Relaxed structures from a DFT study of Si substituting for Al at the metastable form of the coincidence interface of Al-terminated θ-CuAl2(001) with Ta-terminated WC-type TaN(0001)

They can include metastable forms and reference structures, such as a clean host or a free molecule. Learned potentials proposed many of the starting structures, and made any amorphous part.

A slab (Al62Cu31N45Ta60), relaxed in r2SCAN with the first 48 atoms held:
198
Lattice="6.0007 6.0007 0 -12.0015 6.0007 0 0 0 35.87" pbc="T T F"
N 1.967 2.003 13.746
N -9.244 5.205 13.701
N -1.64 5.608 13.749
N 5.959 5.995 13.748
N -4.458 6.418 13.737
N -7.236 7.208 13.728
N -5.248 9.198 13.729
N -0.849 2.811 13.8
N -3.647 3.6 13.75
N 3.955 4.006 13.758
N -6.449 4.395 13.77
N 1.171 4.793 13.791
N 3.167 6.791 13.792
N 0.359 7.603 13.777
N -2.434 8.411 13.771
Ta -2.058 4.021 15.233
Ta -4.83 4.807 15.187
Ta -7.667 5.622 15.172
Ta -0.032 5.969 15.22
Ta -10.415 6.375 15.155
Ta -2.847 6.792 15.186
Ta 1.994 7.993 15.224
Ta -8.406 8.381 15.191
Ta -3.663 9.628 15.174
Ta -6.42 10.367 15.196
Ta -1.217 1.165 15.271
Ta 0.796 3.179 15.269
Ta 2.786 5.175 15.32
Ta -5.641 7.603 15.251
Ta -0.816 8.777 15.311
Cu -6.507 4.689 17.241
Cu -2.725 8.471 17.238
Cu -9.609 7.434 17.337
Cu -5.468 11.582 17.341
Cu -2.266 2.542 17.418
Cu -0.575 4.23 17.422
Al -4.4 3.554 17.631
Al -8.997 4.958 17.6
Al -4.42 6.395 17.588
Al -1.588 6.365 17.612
Al 1.157 6.792 17.597
Al -7.696 9.639 17.56
Al -7.13 7.01 17.697
Al -5.054 9.099 17.7
Al 0.059 1.906 17.804
Al 1.781 4.058 17.799
Al 3.898 6.176 17.794
Al -0.806 8.773 18.719
Ta -1.244 1.205 6.514
Ta 0.756 3.206 6.514
Ta -2.042 4.003 6.514
Ta -4.841 4.802 6.507
Ta 2.757 5.206 6.515
Ta -7.642 5.603 6.5
Ta -0.041 6.003 6.515
Ta -10.445 6.406 6.503
Ta -2.84 6.802 6.507
Ta -5.642 7.604 6.5
Ta 1.959 8.003 6.515
Ta -8.445 8.406 6.504
Ta -0.84 8.802 6.508
Ta -3.642 9.604 6.5
Ta -6.445 10.406 6.504
N 1.955 2.007 7.98
N -0.843 2.804 7.99
N -3.642 3.603 7.987
N 3.955 4.007 7.981
N -6.442 4.402 7.979
N 1.157 4.805 7.99
N -9.245 5.205 7.973
N -1.641 5.603 7.987
N 5.955 6.007 7.98
N -4.442 6.403 7.978
N 3.157 6.805 7.991
N -7.245 7.206 7.974
N 0.358 7.604 7.989
N -2.441 8.404 7.979
N -5.245 9.206 7.974
Ta -1.239 1.199 9.416
Ta 0.762 3.2 9.416
Ta -2.037 3.998 9.415
Ta -4.837 4.797 9.406
Ta 2.762 5.2 9.417
Ta -7.637 5.598 9.396
Ta -0.036 5.998 9.416
Ta -10.44 6.4 9.399
Ta -2.836 6.798 9.406
Ta -5.638 7.599 9.397
Ta 1.964 7.998 9.416
Ta -8.439 8.401 9.401
Ta -0.836 8.798 9.41
Ta -3.637 9.599 9.396
Ta -6.439 10.401 9.402
N -9.241 5.202 10.847
N 1.957 2.007 10.859
N -0.841 2.802 10.879
N -3.64 3.599 10.87
N 3.957 4.005 10.863
N -6.441 4.398 10.861
N 1.161 4.802 10.88
N -1.638 5.601 10.87
N 5.955 6.005 10.86
N -4.441 6.402 10.858
N 3.16 6.801 10.881
N -7.241 7.203 10.851
N 0.36 7.602 10.876
N -2.436 8.402 10.862
N -5.242 9.202 10.852
Ta -1.239 1.201 12.338
Ta 0.761 3.2 12.336
Ta -2.038 3.998 12.325
Ta -4.84 4.797 12.311
Ta 2.763 5.199 12.34
Ta -7.637 5.597 12.295
Ta -0.035 6 12.329
Ta -10.441 6.402 12.293
Ta -2.837 6.801 12.311
Ta -5.639 7.6 12.303
Ta 1.962 7.996 12.33
Ta -8.439 8.402 12.305
Ta -0.837 8.799 12.333
Ta -3.636 9.598 12.296
Ta -6.441 10.401 12.306
Cu -8.832 8.345 19.321
Cu -6.39 10.787 19.317
Cu -3.451 1.917 19.363
Cu -5.897 5.172 19.441
Cu 0.066 5.4 19.355
Cu -3.222 7.859 19.432
Al -1.882 3.846 19.817
Al -10.267 6.224 19.885
Al -1.165 1.059 20.379
Al 0.901 3.112 20.38
Al -8.309 4.268 20.592
Al -7.093 7.117 20.624
Al -5.153 9.05 20.609
Al 3.756 4.204 20.733
Al -3.844 5.8 20.749
Al -5.187 3.067 20.791
Al 1.915 6.054 20.77
Al -1.131 7.117 20.753
Cu -3.081 2.159 21.735
Cu -0.2 5.031 21.715
Cu -9.193 8.035 21.668
Cu -6.068 11.149 21.661
Cu -6.152 5.124 21.805
Cu -3.168 8.118 21.79
Al 0.832 1.126 22.903
Al 1.877 4.107 22.927
Al 3.85 6.096 22.945
Al -7.093 9.047 22.905
Al -1.068 3.019 22.956
Al -8.225 6.058 22.959
Al -2.205 6.066 23.044
Al -5.189 7.147 22.963
Al 0.791 7.187 23.012
Al -1.139 9.109 22.987
Al -4.088 10.178 22.963
Al -4.106 4.185 23.077
Cu -0.138 5.098 24.119
Cu -9.185 8.106 24.13
Cu -6.135 11.11 24.106
Cu -3.139 2.125 24.164
Cu -6.169 5.143 24.23
Cu -3.163 8.117 24.189
Al 3.81 4.155 25.122
Al -7.168 7.191 25.219
Al -1.122 1.128 25.323
Al 0.774 3.046 25.315
Al -2.209 4.165 25.304
Al -10.164 6.09 25.302
Al 1.905 6.09 25.34
Al -1.027 7.207 25.29
Al -5.209 9.066 25.254
Al -5.23 3.12 25.385
Al -8.204 4.186 25.366
Al -4.155 6.124 25.401
Cu -0.12 5.137 26.534
Cu -3.276 2.209 26.634
Cu -3.005 8.131 26.608
Cu -6.201 5.316 26.733
Cu -9.173 8.275 26.748
Cu -6.228 11.028 26.68
Al -2.277 5.913 27.4
Al 0.661 1.202 27.534
Al -8.454 6.072 27.501
Al -6.679 8.509 27.479
Al -4.144 10.065 27.621
Al -4.26 4.183 27.693
Al 3.59 4.522 27.751
Cu 4.273 6.808 27.798
Al -1.435 3.316 27.933
Al -1.364 9.56 27.96
Al 1.169 3.737 28.128
Al 1.698 6.464 28.077
Al -4.681 6.921 28.164
Al -0.46 5.612 29.244
Al -2.429 7.667 29.374

A slab (Al61Cu31N45SiTa60), relaxed in r2SCAN with the first 48 atoms held:
198
Lattice="6.0007 6.0007 0 -12.0015 6.0007 0 0 0 35.87" pbc="T T F"
N 1.967 2.003 13.746
N -9.244 5.205 13.701
N -1.64 5.608 13.749
N 5.959 5.995 13.748
N -4.458 6.418 13.737
N -7.236 7.208 13.728
N -5.248 9.198 13.729
N -0.849 2.811 13.8
N -3.647 3.6 13.75
N 3.955 4.006 13.758
N -6.449 4.395 13.77
N 1.171 4.793 13.791
N 3.167 6.791 13.792
N 0.359 7.603 13.777
N -2.434 8.411 13.771
Ta -2.058 4.021 15.233
Ta -4.83 4.807 15.187
Ta -7.667 5.622 15.172
Ta -0.032 5.969 15.22
Ta -10.415 6.375 15.155
Ta -2.847 6.792 15.186
Ta 1.994 7.993 15.224
Ta -8.406 8.381 15.191
Ta -3.663 9.628 15.174
Ta -6.42 10.367 15.196
Ta -1.217 1.165 15.271
Ta 0.796 3.179 15.269
Ta 2.786 5.175 15.32
Ta -5.641 7.603 15.251
Ta -0.816 8.777 15.311
Cu -6.507 4.689 17.241
Cu -2.725 8.471 17.238
Cu -9.609 7.434 17.337
Cu -5.468 11.582 17.341
Cu -2.266 2.542 17.418
Cu -0.575 4.23 17.422
Al -4.4 3.554 17.631
Al -8.997 4.958 17.6
Al -4.42 6.395 17.588
Al -1.588 6.365 17.612
Al 1.157 6.792 17.597
Al -7.696 9.639 17.56
Al -7.13 7.01 17.697
Al -5.054 9.099 17.7
Al 0.059 1.906 17.804
Al 1.781 4.058 17.799
Al 3.898 6.176 17.794
Al -0.806 8.773 18.719
Ta -1.244 1.205 6.514
Ta 0.756 3.206 6.514
Ta -2.042 4.003 6.514
Ta -4.841 4.802 6.507
Ta 2.757 5.206 6.514
Ta -7.642 5.603 6.5
Ta -0.041 6.003 6.515
Ta -10.445 6.406 6.503
Ta -2.84 6.802 6.507
Ta -5.642 7.604 6.5
Ta 1.959 8.003 6.515
Ta -8.445 8.406 6.504
Ta -0.84 8.802 6.508
Ta -3.642 9.604 6.5
Ta -6.445 10.406 6.504
N 1.955 2.007 7.98
N -0.843 2.805 7.99
N -3.642 3.602 7.987
N 3.955 4.007 7.981
N -6.442 4.402 7.979
N 1.157 4.805 7.99
N -9.245 5.205 7.973
N -1.641 5.603 7.987
N 5.955 6.007 7.98
N -4.442 6.403 7.978
N 3.157 6.805 7.99
N -7.245 7.206 7.973
N 0.358 7.604 7.988
N -2.441 8.404 7.979
N -5.245 9.206 7.974
Ta -1.239 1.199 9.416
Ta 0.762 3.2 9.416
Ta -2.037 3.998 9.415
Ta -4.837 4.797 9.406
Ta 2.762 5.2 9.417
Ta -7.637 5.598 9.396
Ta -0.036 5.998 9.416
Ta -10.44 6.4 9.399
Ta -2.836 6.798 9.405
Ta -5.637 7.599 9.397
Ta 1.964 7.998 9.416
Ta -8.439 8.401 9.401
Ta -0.836 8.798 9.41
Ta -3.637 9.599 9.396
Ta -6.439 10.401 9.402
N -9.241 5.201 10.846
N 1.957 2.006 10.859
N -0.841 2.802 10.879
N -3.64 3.599 10.87
N 3.957 4.005 10.863
N -6.441 4.398 10.861
N 1.161 4.802 10.88
N -1.638 5.602 10.87
N 5.956 6.005 10.86
N -4.441 6.402 10.858
N 3.16 6.801 10.881
N -7.241 7.203 10.851
N 0.36 7.602 10.875
N -2.436 8.402 10.861
N -5.242 9.202 10.851
Ta -1.239 1.201 12.338
Ta 0.761 3.2 12.336
Ta -2.037 3.999 12.325
Ta -4.84 4.798 12.311
Ta 2.763 5.199 12.34
Ta -7.637 5.597 12.295
Ta -0.035 6 12.329
Ta -10.441 6.402 12.293
Ta -2.836 6.801 12.311
Ta -5.639 7.6 12.303
Ta 1.962 7.997 12.33
Ta -8.439 8.402 12.305
Ta -0.837 8.799 12.333
Ta -3.636 9.598 12.295
Ta -6.441 10.4 12.306
Cu -3.436 1.9 19.348
Cu -8.834 8.348 19.341
Cu -6.4 10.779 19.32
Cu -5.943 5.189 19.436
Cu 0.046 5.389 19.359
Cu -3.213 7.884 19.427
Al -1.926 3.877 19.813
Al -10.285 6.235 19.882
Al -1.167 1.072 20.379
Al 0.881 3.116 20.396
Al -8.316 4.284 20.574
Al -7.079 7.124 20.644
Al -5.151 9.053 20.624
Al -5.15 3.082 20.743
Al 3.743 4.219 20.75
Al -3.865 5.821 20.693
Al -1.113 7.119 20.744
Al 1.897 6.06 20.764
Cu -3.082 2.16 21.723
Cu -0.198 5.045 21.733
Cu -9.186 8.041 21.692
Cu -6.072 11.161 21.661
Cu -6.134 5.1 21.792
Cu -3.147 8.095 21.773
Al 0.798 1.172 22.889
Al 3.845 6.097 22.948
Al -7.089 9.047 22.935
Al -1.116 9.07 22.95
Al -4.08 10.161 22.942
Al -1.094 3.06 22.969
Al 1.869 4.132 22.962
Al -4.075 4.159 23.042
Al -8.193 6.038 22.969
Al -2.191 6.041 23.037
Al -5.175 7.122 22.954
Al 0.797 7.16 23.009
Cu -9.149 8.111 24.114
Cu -6.138 11.124 24.073
Cu -3.128 2.111 24.174
Cu -6.147 5.088 24.194
Cu -0.154 5.108 24.192
Cu -3.147 8.113 24.152
Al 1.917 6.038 25.225
Al -10.052 6.053 25.202
Al -5.249 9.047 25.206
Al -1.079 1.144 25.311
Al -5.196 3.04 25.301
Al 0.817 3.062 25.314
Al -8.162 4.129 25.346
Al 3.849 4.132 25.325
Al -7.174 7.099 25.305
Al -2.146 4.146 25.374
Al -4.068 6.039 25.351
Al -1.139 7.13 25.353
Cu -6.043 11.049 26.491
Cu -9.082 8.103 26.594
Cu -3.23 8.154 26.558
Cu -3.199 2.032 26.735
Cu -6.149 5.069 26.652
Cu -0.037 5.142 26.813
Al -5.457 7.379 27.307
Al -3.962 4.26 27.537
Al 0.37 7.626 27.547
Al -3.91 10.426 27.507
Al -1.057 2.943 27.57
Al -11.007 6.958 27.622
Al -2.216 6.219 27.788
Cu 4.581 6.503 27.777
Al 2.325 5.872 27.906
Al 1.52 3.492 27.98
Al -7.858 6.373 28.049
Al -7.537 9.755 28.004
Al -1.504 9.395 28.061
Al -3.731 8.202 29.172
Si -6.4 8.055 29.471

A slab (Al62Cu31N45Ta60), relaxed in r2SCAN with the first 48 atoms held:
198
Lattice="6.0007 6.0007 0 -12.0015 6.0007 0 0 0 35.87" pbc="T T F"
N 1.967 2.003 13.746
N -9.244 5.205 13.701
N -1.64 5.608 13.749
N 5.959 5.995 13.748
N -4.458 6.418 13.737
N -7.236 7.208 13.728
N -5.248 9.198 13.729
N -0.849 2.811 13.8
N -3.647 3.6 13.75
N 3.955 4.006 13.758
N -6.449 4.395 13.77
N 1.171 4.793 13.791
N 3.167 6.791 13.792
N 0.359 7.603 13.777
N -2.434 8.411 13.771
Ta -2.058 4.021 15.233
Ta -4.83 4.807 15.187
Ta -7.667 5.622 15.172
Ta -0.032 5.969 15.22
Ta -10.415 6.375 15.155
Ta -2.847 6.792 15.186
Ta 1.994 7.993 15.224
Ta -8.406 8.381 15.191
Ta -3.663 9.628 15.174
Ta -6.42 10.367 15.196
Ta -1.217 1.165 15.271
Ta 0.796 3.179 15.269
Ta 2.786 5.175 15.32
Ta -5.641 7.603 15.251
Ta -0.816 8.777 15.311
Cu -6.507 4.689 17.241
Cu -2.725 8.471 17.238
Cu -9.609 7.434 17.337
Cu -5.468 11.582 17.341
Cu -2.266 2.542 17.418
Cu -0.575 4.23 17.422
Al -4.4 3.554 17.631
Al -8.997 4.958 17.6
Al -4.42 6.395 17.588
Al -1.588 6.365 17.612
Al 1.157 6.792 17.597
Al -7.696 9.639 17.56
Al -7.13 7.01 17.697
Al -5.054 9.099 17.7
Al 0.059 1.906 17.804
Al 1.781 4.058 17.799
Al 3.898 6.176 17.794
Al -0.806 8.773 18.719
Ta -1.244 1.205 6.514
Ta 0.756 3.206 6.514
Ta -2.042 4.003 6.514
Ta -4.841 4.802 6.507
Ta 2.757 5.206 6.514
Ta -7.642 5.603 6.5
Ta -0.041 6.003 6.515
Ta -10.445 6.406 6.503
Ta -2.84 6.802 6.507
Ta -5.642 7.604 6.5
Ta 1.959 8.003 6.515
Ta -8.445 8.406 6.504
Ta -0.84 8.802 6.508
Ta -3.642 9.604 6.5
Ta -6.445 10.406 6.504
N 1.955 2.007 7.98
N -0.843 2.804 7.99
N -3.642 3.603 7.987
N 3.955 4.007 7.981
N -6.442 4.402 7.979
N 1.157 4.805 7.99
N -9.245 5.205 7.973
N -1.641 5.603 7.987
N 5.955 6.007 7.98
N -4.442 6.403 7.978
N 3.157 6.805 7.991
N -7.245 7.206 7.973
N 0.358 7.604 7.988
N -2.441 8.404 7.979
N -5.245 9.206 7.974
Ta -1.239 1.2 9.416
Ta 0.762 3.2 9.416
Ta -2.037 3.998 9.415
Ta -4.837 4.797 9.406
Ta 2.762 5.2 9.417
Ta -7.637 5.598 9.396
Ta -0.036 5.998 9.416
Ta -10.44 6.4 9.399
Ta -2.836 6.798 9.406
Ta -5.638 7.599 9.397
Ta 1.964 7.998 9.416
Ta -8.439 8.401 9.401
Ta -0.836 8.798 9.41
Ta -3.637 9.599 9.396
Ta -6.439 10.401 9.402
N -9.241 5.202 10.846
N 1.957 2.007 10.859
N -0.841 2.802 10.879
N -3.64 3.599 10.87
N 3.957 4.005 10.863
N -6.441 4.398 10.861
N 1.161 4.802 10.88
N -1.638 5.602 10.87
N 5.955 6.005 10.86
N -4.441 6.402 10.858
N 3.16 6.801 10.881
N -7.241 7.203 10.851
N 0.36 7.602 10.875
N -2.437 8.402 10.862
N -5.242 9.202 10.851
Ta -1.239 1.201 12.338
Ta 0.761 3.2 12.336
Ta -2.037 3.999 12.325
Ta -4.84 4.798 12.311
Ta 2.763 5.199 12.34
Ta -7.637 5.597 12.295
Ta -0.035 6 12.329
Ta -10.441 6.402 12.293
Ta -2.836 6.801 12.311
Ta -5.639 7.6 12.303
Ta 1.962 7.997 12.33
Ta -8.439 8.402 12.305
Ta -0.837 8.799 12.333
Ta -3.636 9.598 12.295
Ta -6.441 10.401 12.306
Cu -3.432 1.894 19.339
Cu -8.829 8.348 19.34
Cu -6.39 10.776 19.328
Cu -5.936 5.19 19.431
Cu 0.041 5.39 19.351
Cu -3.204 7.893 19.434
Al -1.934 3.88 19.831
Al -10.281 6.234 19.884
Al -1.155 1.059 20.381
Al 0.883 3.112 20.39
Al -8.328 4.291 20.602
Al -7.073 7.123 20.642
Al -5.136 9.052 20.631
Al -5.146 3.081 20.73
Al -3.87 5.841 20.699
Al 1.902 6.046 20.746
Al -1.109 7.124 20.744
Al 3.756 4.209 20.756
Cu -3.075 2.147 21.699
Cu -0.196 5.042 21.715
Cu -9.189 8.032 21.687
Cu -6.069 11.144 21.689
Cu -6.133 5.102 21.783
Cu -3.135 8.107 21.791
Al 0.808 1.148 22.914
Al -1.087 3.048 22.936
Al 1.868 4.126 22.946
Al 3.86 6.08 22.946
Al -7.068 9.036 22.942
Al -4.064 4.16 23.009
Al -8.189 6.041 22.983
Al -2.192 6.045 23.027
Al -5.161 7.125 22.953
Al 0.797 7.153 22.982
Al -1.111 9.082 22.965
Al -4.078 10.156 22.983
Cu -3.122 2.101 24.128
Cu -9.149 8.109 24.103
Cu -6.125 11.096 24.126
Cu -6.133 5.098 24.177
Cu -0.155 5.097 24.168
Cu -3.14 8.116 24.192
Al 1.914 6.033 25.205
Al -1.082 1.13 25.304
Al -5.19 3.031 25.252
Al 0.795 3.049 25.295
Al 3.852 4.114 25.307
Al -2.181 4.151 25.32
Al -10.063 6.047 25.264
Al -1.115 7.125 25.327
Al -7.125 7.151 25.288
Al -5.22 9.016 25.306
Al -8.169 4.149 25.376
Al -4.083 6.062 25.36
Cu -6.132 5.075 26.612
Cu -9.137 8.147 26.584
Cu -3.173 8.127 26.598
Cu -6.099 10.974 26.589
Cu -3.236 2.032 26.653
Cu -0.058 5.14 26.769
Al -4.023 4.197 27.523
Al -5.352 7.164 27.525
Al 0.328 7.658 27.525
Al 0.905 0.962 27.603
Al -1.159 2.989 27.559
Al -8.146 6.147 27.592
Al -2.242 6.076 27.71
Cu 4.474 6.534 27.726
Al -3.995 10.294 27.662
Al 2.192 5.936 27.923
Al 1.399 3.498 27.983
Al -1.439 9.487 28.026
Al -7.928 9.96 28.052
Al -3.388 8.126 29.236
Al -5.809 9.141 29.24

A slab (Al61Cu31N45SiTa60), relaxed in r2SCAN with the first 48 atoms held:
198
Lattice="6.0007 6.0007 0 -12.0015 6.0007 0 0 0 35.87" pbc="T T F"
N 1.967 2.003 13.746
N -9.244 5.205 13.701
N -1.64 5.608 13.749
N 5.959 5.995 13.748
N -4.458 6.418 13.737
N -7.236 7.208 13.728
N -5.248 9.198 13.729
N -0.849 2.811 13.8
N -3.647 3.6 13.75
N 3.955 4.006 13.758
N -6.449 4.395 13.77
N 1.171 4.793 13.791
N 3.167 6.791 13.792
N 0.359 7.603 13.777
N -2.434 8.411 13.771
Ta -2.058 4.021 15.233
Ta -4.83 4.807 15.187
Ta -7.667 5.622 15.172
Ta -0.032 5.969 15.22
Ta -10.415 6.375 15.155
Ta -2.847 6.792 15.186
Ta 1.994 7.993 15.224
Ta -8.406 8.381 15.191
Ta -3.663 9.628 15.174
Ta -6.42 10.367 15.196
Ta -1.217 1.165 15.271
Ta 0.796 3.179 15.269
Ta 2.786 5.175 15.32
Ta -5.641 7.603 15.251
Ta -0.816 8.777 15.311
Cu -6.507 4.689 17.241
Cu -2.725 8.471 17.238
Cu -9.609 7.434 17.337
Cu -5.468 11.582 17.341
Cu -2.266 2.542 17.418
Cu -0.575 4.23 17.422
Al -4.4 3.554 17.631
Al -8.997 4.958 17.6
Al -4.42 6.395 17.588
Al -1.588 6.365 17.612
Al 1.157 6.792 17.597
Al -7.696 9.639 17.56
Al -7.13 7.01 17.697
Al -5.054 9.099 17.7
Al 0.059 1.906 17.804
Al 1.781 4.058 17.799
Al 3.898 6.176 17.794
Al -0.806 8.773 18.719
Ta -1.244 1.205 6.514
Ta 0.756 3.206 6.514
Ta -2.042 4.003 6.514
Ta -4.841 4.802 6.507
Ta 2.757 5.206 6.514
Ta -7.642 5.603 6.5
Ta -0.041 6.003 6.515
Ta -10.445 6.406 6.503
Ta -2.84 6.802 6.507
Ta -5.642 7.604 6.5
Ta 1.959 8.003 6.515
Ta -8.445 8.406 6.504
Ta -0.84 8.802 6.508
Ta -3.642 9.604 6.5
Ta -6.445 10.406 6.504
N 1.955 2.007 7.98
N -0.843 2.805 7.99
N -3.642 3.603 7.987
N 3.955 4.007 7.981
N -6.442 4.402 7.979
N 1.157 4.805 7.99
N -9.245 5.205 7.973
N -1.641 5.603 7.987
N 5.955 6.007 7.98
N -4.442 6.403 7.978
N 3.157 6.805 7.99
N -7.245 7.206 7.973
N 0.359 7.604 7.988
N -2.441 8.404 7.979
N -5.245 9.206 7.974
Ta -1.239 1.2 9.416
Ta 0.762 3.2 9.416
Ta -2.037 3.998 9.415
Ta -4.837 4.797 9.405
Ta 2.762 5.2 9.417
Ta -7.637 5.598 9.396
Ta -0.036 5.998 9.416
Ta -10.44 6.4 9.399
Ta -2.836 6.798 9.405
Ta -5.637 7.599 9.397
Ta 1.964 7.998 9.416
Ta -8.439 8.401 9.401
Ta -0.836 8.798 9.409
Ta -3.637 9.599 9.396
Ta -6.439 10.401 9.402
N -9.241 5.202 10.846
N 1.957 2.007 10.859
N -0.841 2.802 10.879
N -3.64 3.599 10.87
N 3.957 4.005 10.863
N -6.441 4.398 10.861
N 1.161 4.802 10.88
N -1.638 5.602 10.87
N 5.955 6.005 10.86
N -4.441 6.402 10.858
N 3.16 6.801 10.881
N -7.241 7.203 10.851
N 0.36 7.602 10.875
N -2.436 8.402 10.861
N -5.242 9.202 10.851
Ta -1.239 1.201 12.337
Ta 0.761 3.2 12.336
Ta -2.037 3.999 12.325
Ta -4.84 4.798 12.311
Ta 2.763 5.2 12.34
Ta -7.637 5.597 12.295
Ta -0.035 6 12.329
Ta -10.441 6.402 12.293
Ta -2.837 6.801 12.311
Ta -5.639 7.6 12.303
Ta 1.962 7.997 12.33
Ta -8.439 8.402 12.305
Ta -0.837 8.799 12.333
Ta -3.636 9.598 12.295
Ta -6.441 10.401 12.306
Cu -3.44 1.901 19.34
Cu -8.831 8.354 19.321
Cu -6.371 10.774 19.325
Cu -5.919 5.19 19.434
Cu 0.033 5.398 19.357
Cu -3.204 7.892 19.443
Al -1.923 3.869 19.848
Al -10.261 6.232 19.896
Al -1.144 1.052 20.37
Al 0.882 3.13 20.381
Al -8.31 4.269 20.593
Al -7.085 7.121 20.619
Al -5.146 9.039 20.635
Al -5.153 3.087 20.741
Al 3.758 4.215 20.728
Al -3.861 5.835 20.713
Al 1.909 6.048 20.738
Al -1.106 7.138 20.76
Cu -3.063 2.146 21.688
Cu -0.178 5.064 21.734
Cu -9.201 8.045 21.65
Cu -6.072 11.137 21.688
Cu -6.135 5.117 21.794
Cu -3.144 8.109 21.808
Al 0.805 1.149 22.877
Al -1.072 3.053 22.922
Al 1.877 4.14 22.937
Al -8.225 6.045 22.916
Al 3.871 6.083 22.939
Al -7.088 9.051 22.912
Al -4.062 4.174 23.006
Al -2.191 6.046 23.03
Al -5.17 7.138 22.96
Al 0.808 7.171 22.984
Al -1.111 9.103 22.971
Al -4.085 10.159 22.979
Cu -3.113 2.105 24.1
Cu -9.178 8.123 24.07
Cu -6.122 11.094 24.143
Cu -6.138 5.122 24.217
Cu -0.14 5.115 24.178
Cu -3.137 8.113 24.207
Al -7.189 7.149 25.148
Al -5.151 3.096 25.245
Al 3.826 4.126 25.217
Al -10.106 6.078 25.209
Al -1.083 1.147 25.305
Al 0.788 3.057 25.295
Al -8.205 4.183 25.346
Al -2.188 4.157 25.273
Al 1.92 6.082 25.267
Al -1.068 7.163 25.305
Al -5.192 9.02 25.311
Al -4.061 6.077 25.381
Cu -3.221 2.099 26.619
Cu -3.07 8.112 26.587
Cu -9.141 8.19 26.638
Cu -0.05 5.2 26.734
Cu -6.168 5.281 26.695
Cu -6.136 10.938 26.653
Al -8.499 5.975 27.447
Al -3.998 4.232 27.519
Al 0.334 7.779 27.512
Al -6.707 8.246 27.462
Al 0.835 1.012 27.567
Al -1.209 3.101 27.585
Cu 4.429 6.633 27.745
Al -2.1 6.086 27.772
Al -4.199 9.944 27.844
Al 1.329 3.581 27.981
Al 3.88 4.266 27.994
Al -1.423 9.581 27.967
Al 2.087 6.101 28.053
Al -4.712 6.772 28.057
Si -2.981 8.095 29.181
